DFT results

Task: estimate the r2SCAN result for a freestanding sheet of GaIn4AlTe3Se3.
Answer: calculated band gap 1.9 eV

Task: estimate the r2SCAN+rVV10 result for Al2ScYN4 [#47].
Answer: enthalpy of formation -1.5 eV atom⁻¹

Q: What does SevenNet-0 (machine-learned potential) give for the (100) surface plane of MnP-type nickel monosilicide [#62] (d_slab = 13.0 Å)?
A: The surface formation energy is 1.7 J/m^2.

Task: estimate the r2SCAN result for Pt8Ge3Si5 [#8].
Answer: cell parameter a 11.36 angstrom, b lattice parameter 7.301 angstrom, lattice constant c 8.273 angstrom and lattice parameter β (conventional cell) 133.3 degrees

Q: What does optB88-vdW give for a freestanding sheet of Ga2TeSe [#160] (thickness of 3 layers) (remark: doubtful)?
A: The CBM depth below vacuum is 4.0 eV.

Q: What does PET-OMat-S (machine-learned potential) give for Sn5Si2Ge3 [#160]?
A: The bulk modulus B0 is 44 GPa.

Q: What does WC give for the (110) surface of rock-salt TiN [Fm-3m] (10.4 Å film) (remark: doubtful: it includes the strain energy of another functional's geometry)?
A: The surface formation energy is 3.1 J/m^2.

Q: What does SevenNet-l3i5 (machine-learned potential) give for the neutral Ti_Si defect (site 6 of 8) in TaTi2HfSi8 [#6] (24-atom simulation cell, with respect to the elemental phases)?
A: The defect formation energy is 0.6 eV.

Q: What does PBE give for the Al_Ge defect (site 1 of 2) in ZrSnGe2Si2N8 [#6] (site fraction 1/6)?
A: The cell parameter a is 8.301 angstrom, the b lattice parameter is 3.145 angstrom, the lattice constant c is 8.316 angstrom, the ⟨d⟩ from the doped site to its 4 NNs is 1.897 angstrom and the atomic volume change ΔΩ/Ω0 is 0.059 %.

Task: estimate the rigid-ion Morse (force field) result for ScAlO3 (scandium aluminate) [#12].
Answer: bulk modulus B0 192 GPa
Measurements on ScAlO3 (orthorhombic perovskite, Pnma) find a bulk modulus of 218 GPa (298 K).

Q: What does LDA give for the (0001) surface plane of MnNb2 [#164] (d_slab = 8.5 Å) (remark: doubtful)?
A: The WF is 3.9 eV.

Q: What does PBE give for the (11-20) surface plane of Al2InNP2 [#156] (d_slab = 7.5 Å)?
A: The average distance from each atom to its closest neighbor is 2.177 angstrom, the separation of the film's two opposite outermost atomic planes is 6.853 angstrom and the smallest interatomic separation is 1.865 angstrom.

Q: What does r2SCAN give for the O_N defect in wurtzite indium nitride [#186] (25% O doping)?
A: The cell parameter a is 3.578 angstrom, the lattice constant c is 5.784 angstrom, the ⟨d⟩ from the doped site to its 4 NNs is 2.219 angstrom and the atomic volume change ΔΩ/Ω0 is 2.494 %.

Task: estimate the SCAN result for Li2Na2Se3S [#156] (remark: doubtful: it includes the strain energy of another functional's geometry).
Answer: mixing energy relative to NaLiS2 and NaLiSe2 in the P3m1 structure 13.94 meV atom⁻¹

Q: What does WC give for AlGaInP3 [#8]?
A: The harmonic average of the effective mass of holes over crystal directions is 0.231 m0.

Task: estimate the PBE+D4 result for the (11-20) surface plane of InLiAsCl [#160] (d_slab = 8.4 Å).
Answer: calculated minimum direct energy gap 1.613 eV